cubic ordered Rb1.5K0.5LiFeF6 [Pn-3m, No. 224], temperature: 800 by PET-OMat corrected by r2SCAN, by classical dynamics => average linear CTE (300–800 K, MD with a DFT-corrected MLIP) 42.4 ppm/K